Computed values

r2SCAN+SOC predicts that the (11-20) surface of YSc2Pd4Zn (R-3m) (9.1 Å film) has an electron work function of 3.55 eV. rev-vdW-DF2 predicts that the (110) surface of Rh2CuAl (Fm-3m) (10.4 Å film) has an electron work function of 5.15 eV. N12 gives an atomically thin sheet of monoclinic MgSc2Br6 (C2/m) (3 ML) an electron work function of 3.64 eV. PBEsol predicts that monoclinic SrZnSn2(010) (P21/m) (slab thickness = 11.3 Å) has an electron work function of 3.91 eV. PBEsol predicts that a (11-20) film of LaY4Al2 (about 8 Å thick (on the ordered crystal's own axes), with Cd for the outermost Al) has an electron work function of 3.33 eV. PBEsol gives the (110) surface of MgInBi (F-43m) (12.4 Å film) an electron work function of 3.91 eV. HISS gives the (010) surface of Ga3Al2P4Sb (Imm2) (5.9 Å film) an electron work function of 5.12 eV. vdW-DF gives trigonal Y3Zn2Ga(11-20) (P-3m1) (slab thickness = 10.0 Å) an electron work function of 2.94 eV. HSE06 predicts that trigonal CrV2MoN4(11-20) (P3m1) (slab thickness = 4.1 Å) has an electron work function of 4.08 eV. r2SCAN+SOC gives rhombohedral Au2Ag3(0001) (R-3m) (slab thickness = 11.8 Å) an electron work function of 4.57 eV. HSE06 gives orthorhombic UMoC2(001) (Pnma) (slab thickness = 11.0 Å) an electron work function of 4.97 eV. r2SCAN+rVV10 predicts that the (0001) surface of Co3PtNi3 (P63/m) (4.1 Å film) has an electron work function of 5.06 eV. PBEsol gives monoclinic SrCuMnTe3(010) (P21/m) (slab thickness = 6.2 Å) an electron work function of 3.83 eV. PBEsol gives a (001)-oriented slab of GdP (~8 Å thick, outermost Gd replaced by Zr) an electron work function of 3.98 eV. r2SCAN+SOC predicts that monoclinic Ir2Al8Ge(010) (C2/m) (slab thickness = 7.1 Å) has an electron work function of 4.34 eV. vdW-DF3-opt1 gives the (11-20) surface of BaPdGe2 (R-3m) (12.8 Å film) an electron work function of 3.48 eV. LDA gives cubic ScZrZn2(110) (Fm-3m) (slab thickness = 9.3 Å) an electron work function of 4.16 eV. HSEsol predicts that tetragonal Hf2Co2In(100) (P4/mbm) (slab thickness = 7.1 Å) has an electron work function of 3.70 eV. PBEsol gives the (11-20) surface of SrAuAs (P63/mmc) (6.7 Å film) (remark: doubtful) an electron work function of 3.95 eV. HLE17 gives hexagonal Mg3PdGa2Al3(10-10) (P-62m) (slab thickness = 11.9 Å) an electron work function of 4.48 eV. r²SCAN predicts that a (100)-oriented slab of ScAlGe (~8 Å thick, indexed on the ordered crystal's axes) has an electron work function of 3.22 eV. HISS gives a (10-10) film of Ti3Ni3GeSi2 (about 10 Å thick (on the ordered crystal's own axes), with Pb for the outermost Si) an electron work function of 3.93 eV. r²SCAN predicts that the (11-20) surface of La2PdAgGe2 (P-6m2) (6.6 Å film) has an electron work function of 3.77 eV. r²SCAN predicts that monoclinic Pt5Ni4(001) (C2/m) (slab thickness = 7.6 Å) has an electron work function of 4.77 eV.